Computed values

Q: What does r²SCAN+rVV10 give for monoclinic C₆H₆CuIN₂O (P2₁/c)?
A: The elastic constant C11 is 30.0 GPa, the elastic constant C12 is 12.4 GPa, the elastic constant C13 is 16.2 GPa, the elastic constant C22 is 26.0 GPa, the elastic constant C23 is 13.3 GPa and the elastic constant C33 is 34.4 GPa.

Q: What does r²SCAN+rVV10 give for triclinic C₂H₆OSe (P1̄)?
A: The number of electrons in occupied 2p states per C atom is 3.4, the centroid of the occupied C 2p PDOS (E_VBM = 0) is -4.94 eV, the number of electrons in occupied 1s states per H atom is 0.6, the centroid of the occupied H 1s PDOS (E_VBM = 0) is -5.25 eV, the number of electrons in occupied 2p states per O atom is 4.9 and the centroid of the occupied O 2p PDOS (E_VBM = 0) is -1.83 eV.

Q: What does r2SCAN give for LaPtGe (I41md)?
A: The mean Bader charge on lanthanum atoms is 1.66 e, the mean Bader charge on platinum atoms is -1.33 e and the mean Bader charge on germanium atoms is -0.33 e.

Q: What does r2SCAN give for TiAuZn (P63/mmc)?
A: The G is 49.6 GPa, the Young's modulus (Y) is 132 GPa, the Poisson's ratio is 0.33, the density is 10.8 g/cc, the bulk modulus is 127 GPa and the Ranganathan–Ostoja-Starzewski anisotropy index is 0.96.

Task: estimate the r2SCAN result for Fe2Rh5Pd (I4/mmm).
Answer: net magnetic moment μ 1.06 μB/atom

Task: estimate the r²SCAN+rVV10 result for monoclinic C₁₂H₁₈O₂S (C2).
Answer: energy spacing of the two uppermost valence bands 0.00 eV

Q: What does r2SCAN give for tetragonal Pd₆PtCu₂ (P4₂/mnm)?
A: The net magnetic moment μ is 0.23 μB/atom.

Q: What does r2SCAN give for Y2Te4SO14 (P-1)?
A: The average Bader volume of Y is 12.2 Å^3, the average Bader volume of Te is 18.4 Å^3, the average Bader volume of S is 3.5 Å^3 and the average Bader volume of O is 14.4 Å^3.

Task: estimate the r²SCAN+U shifted to the HSE06 gap result for monoclinic Ca₃Co₂O₇ (Cc).
Answer: long-wavelength refractive index 3.10, electronic part of the relative permittivity (ε_el) 9.59, index of refraction n for 589 nm light 3.08, long-wavelength birefringence 0.412, Δn at 589 nm 0.770 and direct absorption edge (α = 1 μm⁻¹) 1.39 eV

Task: estimate the r2SCAN result for hexagonal Sc₈NiGa₃ (P6₃mc).
Answer: Sc 3d partial density of states at the Fermi level per eV per Sc atom 0.55, Ni 3d partial density of states at the Fermi level per eV per Ni atom 0.22, Ga 4s partial density of states at the Fermi level per eV per Ga atom 0.004 and Ga 4p partial density of states at the Fermi level per eV per Ga atom 0.14

Q: What does r2SCAN give for Y2RuPd (Fm-3m)?
A: The Y 4d partial density of states at the Fermi level per eV per Y atom is 0.34, the Ru 4d partial density of states at the Fermi level per eV per Ru atom is 0.39 and the Pd 4d partial density of states at the Fermi level per eV per Pd atom is 0.25.

Q: What does r2SCAN give for hexagonal ScZrNi₄In₂ (P6̄m2) (remark: metallic, and in good metals electrons carry most of the heat)?
A: The bulk modulus divided by modulus of rigidity is 2.75, the longitudinal sound velocity v_L is 5.05 km s⁻¹, the v_t is 2.50 km s⁻¹, the average speed of sound is 2.81 km s⁻¹, the θ_D is 332 K and the minimum lattice contribution to the thermal conductivity is 0.89 W/(m·K).

Task: estimate the HSE06 result for triclinic Fe₂Ti₃P₆O₂₄Te (P1).
Answer: largest unsigned sphere-projected magnetic moment among iron sites 3.54 μB and largest unsigned sphere-projected magnetic moment among titanium sites 0.70 μB

Task: estimate the r2SCAN result for tetragonal RhPtCu₆ (P4/mmm).
Answer: plasma frequency 5.49 eV, Fermi-surface rms average of v_F 4.58 ×10⁵ m/s and λ × ρ_0 8.51 ×10⁻¹⁶ Ω m²

Q: What does r²SCAN+rVV10 give for monoclinic Cs₃YSc₂Te₆ (C2/m)?
A: The energy spacing of the two uppermost valence bands is 0.00 eV.

Q: What does r²SCAN+rVV10 give for triclinic C₃₀H₃₈S₁₂ (P1̄)?
A: The energy spacing of the two uppermost valence bands is 0.27 eV.